First-principles data

BN (boron nitride) (F4̄3m), Fe_B defect, charge 0, spin 5/2, about Td symmetry, nucleus: B with 4 N at 1.55 to 1.57 Å, 4.44 Å from the atom with the most spin, mean of 12 alike | PBEsol on HSE06 geometries | isotropic ¹¹B hyperfine coupling a -0.06 MHz | axial ¹¹B hyperfine coupling b (A∥ = a + 2b) 0.28 MHz | quadrupole coupling eQVzz/h of ¹¹B -0.10 MHz | net spin on the atom (in its Voronoi cell) 0.000 electrons